{"formula": "NaAuTe", "sg": "P6_3mc, no. 186", "xc": "PET-MAD-S 1.6 (machine-learned potential)", "remark": "doubtful", "E_f [eV per atom]": -0.6}
{"formula": "RbK3I4Br2Cl2", "sg": "P1, no. 1", "xc": "HSE06 hybrid DFT", "E_f [eV per atom]": -1.4}
{"formula": "YSc6InN8", "sg": "Cmmm, no. 65", "xc": "GGA-PBEsol", "E_f [eV per atom]": -1.7}
{"formula": "TiHfNi", "sg": "Fmmm", "xc": "r2SCAN meta-GGA", "E_f [eV per atom]": -0.3}
{"formula": "Cd4Hg2Se2Te3S", "sg": "C2, no. 5", "xc": "r2SCAN+D3(BJ)", "E_f [eV per atom]": -0.5}
{"formula": "Sc3S", "sg": "Cmcm, no. 63", "xc": "rMS-RPBEl", "remark": "doubtful: it includes the strain energy of another functional's geometry", "E_f [eV per atom]": -0.8}
{"formula": "Y3ScGe4", "sg": "Cm, no. 8", "xc": "r2SCAN meta-GGA", "E_f [eV per atom]": -1.0}
{"formula": "CaMgAsH", "sg": "P4/nmm, no. 129", "xc": "GGA-PBEsol", "E_f [eV per atom]": -0.8}
{"formula": "V4ZnAlC2", "sg": "P-6m2, no. 187", "xc": "optB86b-vdW", "E_f [eV per atom]": -0.5}
{"formula": "Ru2AlSi", "sg": "Fm-3m, no. 225", "xc": "DFT-LDA", "E_f [eV per atom]": -0.7}
{"formula": "LaIr3Zn2", "sg": "P6/mmm, no. 191", "xc": "SevenNet-0 (machine-learned potential)", "E_f [eV per atom]": -0.4}
{"formula": "LaHgAsO", "sg": "P4/nmm, no. 129", "xc": "SCAN+rVV10", "E_f [eV per atom]": -1.9}
{"formula": "YHfNO2", "sg": "I212121", "xc": "r2SCAN meta-GGA", "E_f [eV per atom]": -3.2}
{"formula": "ScRhAu2", "sg": "P4/mmm, no. 123", "xc": "RPA@r2SCAN", "E_f [eV per atom]": -0.7}
{"formula": "ScPdCuZn", "sg": "F-43m, no. 216", "xc": "MACE-MPA-0 (machine-learned potential)", "E_f [eV per atom]": -0.5}
{"formula": "Tl3NbO4", "sg": "Imm2, no. 44", "xc": "SCAN+rVV10", "E_f [eV per atom]": -1.7}
{"formula": "BaZnBiBr", "sg": "R-3m, no. 166", "xc": "GGA-PBEsol", "E_f [eV per atom]": -1.1}
{"formula": "Ag2PbS2Te", "sg": "Imm2, no. 44", "xc": "HSE06 hybrid DFT", "remark": "doubtful: it includes the strain energy of another functional's geometry", "E_f [eV per atom]": -0.1}
{"formula": "In2Al5P3As4", "sg": "R3m, no. 160", "xc": "SevenNet-0 (machine-learned potential)", "E_f [eV per atom]": -0.4}
{"formula": "MgMo2S4", "sg": "Fd-3m, no. 227", "xc": "DFT-LDA", "remark": "doubtful: it includes the strain energy of another functional's geometry", "E_f [eV per atom]": -0.8}
{"formula": "MgAgI3", "sg": "R-3, no. 148", "xc": "PET-MAD-S 1.6 (machine-learned potential)", "E_f [eV per atom]": -1.0}
{"formula": "LaN2", "sg": "C2/c, no. 15", "xc": "r2SCAN+SOC", "E_f [eV per atom]": -1.0}
{"formula": "CaLaPdCu", "sg": "F-43m, no. 216", "xc": "r2SCAN-L", "E_f [eV per atom]": -0.4}
{"formula": "Sr2Cd3O5", "sg": "Cmmm", "xc": "r2SCAN meta-GGA", "E_f [eV per atom]": -1.7}
{"formula": "MgPd2Al", "sg": "Fm-3m", "xc": "r2SCAN+D3(BJ)-ATM", "E_f [eV per atom]": -0.8}
{"formula": "SrCuGe3", "sg": "I4mm, no. 107", "xc": "DFT-LDA", "E_f [eV per atom]": -0.4}
{"formula": "Ba4Zn3HgAs4", "sg": "P1, no. 1", "xc": "r2SCAN meta-GGA", "E_f [eV per atom]": -0.9}
{"formula": "BaMg2InGa", "sg": "I4mm, no. 107", "xc": "AM05", "E_f [eV per atom]": -0.3}
{"formula": "Ag2SnSe2Te", "sg": "Cmc21", "xc": "SevenNet-0+D3(BJ) (machine-learned potential)", "E_f [eV per atom]": -0.1}
{"formula": "KIrSe2", "sg": "P-3m1", "xc": "AM05", "E_f [eV per atom]": -0.6}
{"formula": "NaBaAgSnTe3S", "sg": "P1, no. 1", "xc": "GGA-PBEsol", "E_f [eV per atom]": -0.8}
{"formula": "Ca4As2ClI", "sg": "R-3m, no. 166", "xc": "r2SCAN+D3(BJ)-ATM", "E_f [eV per atom]": -1.9}